DFT results

scission of surface-bound CC(C)O into surface-bound CCO and a carbon adatom on Ru(10-15) by r2SCAN+rVV10//rev-vdW-DF2 (remark: the same calculation in rev-vdW-DF2 missed its lab check) → activation barrier from the adsorbed reactant 0.82 eV